First-principles data

According to r2SCAN, Mg17GaAl11(110) [Cm] (half a plane of Mg termination above 2 Mg and 2 Al and, on the other side, half a plane of Mg termination above GaAl) has a mean surface energy of 0.79 J/m² and a mean tensile surface stress averaged over directions of 1.2 N/m.

At the r2SCAN level, LaAu3Si(001) [I4mm] (Au termination above La) shows a work function of 4.14 eV.

According to DD-RSH-CAM, Li on Mg's site in MgCd2Te3 [Cc] (remark: further charges may be stable) has a transition level above valence band (+1/-1) of 0.37 eV and a transition level below conduction band (+1/-1) of 2.27 eV.

According to r2SCAN, the (110) surface of high-temperature clinoenstatite (MgSiO3) [C2/c] (ending in O over Mg, from the bulk band edges) has an electron affinity of 2.43 eV.

According to r2SCAN+rVV10, GeS(103) [P4/nmm] (S termination above Ge and S) has an outer atoms move out from slab middle (S) of 0.17 Å.

According to DD-RSH-CAM, the fluorine self-interstitial (F(i)) in Ag2TiF6 [P4_2/mnm] (remark: further charges may be stable) has a transition level above valence band (0/-1) of 2.66 eV and a transition level below conduction band (0/-1) of 4.88 eV.

According to r2SCAN+rVV10, Ca11Bi10(101) [I4/mmm] (half a plane of Ca termination above Ca) has a work function of 3.41 eV.

According to HSE06, the (01-1) surface of InGa7O12 [P-1] (ending in 4 Ga over O, from the bulk band edges) has an ionization energy of 9.10 eV.